First-principles data

Calculations on Al7P2As3Sb2 (space group R3m) with PBEsol+D3(BJ) (remark: doubtful: the gap is so narrow that the bands may be inverted) yield a reciprocal of the direction-averaged inverse hole effective mass of 0.292 m₀.